DFT results

## HfVO4 (Pmc21)
MACE-MPA-0 (machine-learned potential) results
shear modulus (Hill average): 23.21 GPa
Young's modulus (Hill average): 65.12 GPa
highest zone-centre vibration of the computed cell: 828.2 cm⁻¹
Poisson's ratio (Hill average): 0.403
longitudinal speed of sound in a polycrystal: 5.765 km/s
transverse speed of sound in a polycrystal: 2.323 km/s

## monoclinic InGaO3 (C2/m), (100) surface, 6.4 Å film
PBE results
remark: doubtful: it includes the strain energy of another functional's geometry
surface energy: 0.4 J/m²

## B₂CTe (R3m), nanosheet, number of layers: 3
optB86b-vdW results
density of states within about 0.2 eV of the Fermi level: 0.240 states/eV per atom

## wurtzite GaAs
SCAN results
computed smallest direct gap: 0.764 eV
experimental value: GaAs (F-43m): band gap = 1.42 eV (300 K)

## Ir2B3 (C2/m), (100) surface, 5.2 Å film
optB88-vdW results
computed band gap: 0.0 eV

## ordered Ge₀.₅Si₂.₅N₄ (Pm)
r²SCAN results
lattice constant a: 7.660 Å
lattice constant b: 2.934 Å
lattice constant c: 7.685 Å
β of the conventional cell: 119.8 °

## Cu₂InGaO₄ (P3̄m1)
PBEsol results
remark: doubtful
hole mass (harmonic mean over directions): 2.850 m_e

## cubic K₂SiF₆, (110) face, thickness t = 5.7 Å
PBEsol results
electron affinity: 1.3 eV

## Pd₂Te₂SeS (P3m1), N-on-Se substitution (NSe) (site 2 of 2), 1 out of 6
PBE+D3(BJ) results
substitution energy: 3.7 eV

## YGaAl₂O₆ (R3)
MACE-MPA-0+D3(BJ) (machine-learned potential) results
volume: 10 Å³ per atom

## face-centered cubic Ag
optB88-vdW results
density of states within about 0.4 eV of the Fermi level: 0.308 states/eV per atom
shear modulus (Hill average): 27.28 GPa
Young's modulus (Hill average): 74.45 GPa
elastic constant C11: 110.6 GPa
elastic constant C12: 81.92 GPa
elastic constant C44: 41.91 GPa
experimental value: shear modulus = 30.3 GPa (fcc), Young's modulus = 76 GPa (fcc, annealed), C11 = 119 GPa (single crystal), C12 = 89.7 GPa (fcc, single crystal, 298 K), C44 = 44.8 GPa (single crystal, 293 K, ultrasonic)

## FePd (R-3m), (10-10) surface, 6.3 Å film
SevenNet-l3i5 (machine-learned potential) results
surface energy: 1.4 J/m²

## CdZn₅S₆ (P3m1), As-on-S substitution (AsS) (site 2 of 6), 1 out of 18
PBEsol results
computed widest gap near the Fermi level: 1.429 eV
computed gap between filled and empty levels: 0.000 eV

## ZnSiO₃ (R32)
MACE-MPA-0 (machine-learned potential) results
shear modulus (Hill average): 77.56 GPa
Young's modulus (Hill average): 206.6 GPa
elastic constant C11: 314.5 GPa
elastic constant C12: 191.8 GPa
elastic constant C13: 102.6 GPa
elastic constant C33: 417.7 GPa

## alpha-Ga, (001) face, thickness t = 13.4 Å
PBEsol results
surface energy: 0.7 J/m²
experimental value: Ga (Cmce): mean surface energy = 0.77 J/m² (293 K)

## IrPtSi2 (Pmc21), neutral Si vacancy (next to 4 Ir, 2 Pt and 2 Si), 32-atom cell
vdW-DF-C09 results
density of states within about 0.4 eV of the Fermi level: 0.264 states/eV per atom

## zinc-blende SiGe (F-43m)
r²SCAN results
computed band gap: 0.8 eV
experimental value: Si0.5Ge0.5 (alloy, amorphous): optical gap = 1.45 eV (film, hydrogenated a-Si,Ge:H, about 50 at.% Ge, glow discharge, Tauc plot)

## ordered Zr₀.₅Ti₀.₅C (P4/mmm)
PBE results
lattice constant a: 3.219 Å
lattice constant c: 4.532 Å

## ordered MgS₀.₆Se₀.₄ (Cm), (010) face, thickness t = 4.1 Å
r²SCAN results
ionization potential: 6.9 eV

## Cu₃Al₄ (C2/m)
EAM (force field) results
remark: doubtful: it relaxed to a cell whose proportions differ from the given one's by over 8%
lowest optical phonon at the zone centre (negative if imaginary): 122.6 cm⁻¹

## ordered Si₂.₅Ge₁.₅C (R3m), neutral H interstitial defect (Hᵢ), pure-element reservoirs, 30-atom supercell
rev-vdW-DF2 results
remark: doubtful: it includes the strain energy of another functional's geometry
formation energy: 0.1 eV

## BiSb3Te6 (Cm), sheet, 3 layers
r²SCAN results
remark: doubtful
ionization potential: 4.7 eV

## Ti₂ZrCN₂ (I4mm), (110) face, thickness t = 8.7 Å
r²SCAN results
mean distance to the nearest neighbour: 2.079 Å
distance between the film's outermost nuclei: 6.701 Å
shortest distance between two atoms: 1.973 Å

## PtAu (R3̄m), neutral native Au interstitial (Auᵢ), 32-atom cell, Au-rich growth conditions
PBEsol results
remark: doubtful: two programs disagree under PBEsol
formation energy: 6.1 eV

## rutile (TiO₂), (100) face, thickness t = 11.6 Å
LDA results
electron affinity: 6.0 eV
experimental value: TiO2 (rutile, P42/mnm): electron affinity = 3.9 eV (approximate)

## HfZrTiN3 (P3m1), (11-20) surface, 9.4 Å film
optB88-vdW results
work function: 3.3 eV

## ordered Hf₀.₂₅Zr₀.₇₅N (P1̄)
PBEsol results
density of states within about 0.4 eV of the Fermi level: 0.316 states/eV per atom

## In₅P₂As₂Sb (Imm2)
PBE results
remark: without LO-TO splitting
highest zone-center phonon frequency: 297 cm⁻¹

## NbMoN₂ (P6̄m2)
PBEsol results
density of states within about 0.4 eV of the Fermi level: 0.453 states/eV per atom

## Zr2PtZn (P4mm), (110) surface, 9.5 Å film
MACE-MPA-0 (machine-learned potential) results
surface energy: 1.3 J/m²

## Cd₃SSe₂ (Imm2), (100) face, thickness t = 4.3 Å
r²SCAN results
mean distance to the nearest neighbour: 2.511 Å
distance between the film's outermost nuclei: 2.723 Å
shortest distance between two atoms: 2.466 Å

## SrCu₂As₂ (I4/mmm), (101) face, thickness t = 11.6 Å
r²SCAN results
density of states within about 0.2 eV of the Fermi level: 0.329 states/eV per atom